Within MN15-L, Ge₅SiN₈ (space group F-43m) is found to have an electron band mass of 0.30 mₑ.
Within rVV10, CrBr₂Cl (space group P1) (remark: doubtful) is found to have an electron band mass of 1.94 mₑ.
Within TM, Zn₅S₄Te (space group P3m1) is found to have an electron band mass of 0.17 mₑ.
Within GGA-PBEsol, BaCaF4 (space group Cmc21) is found to have an electron band mass of 0.62 mₑ.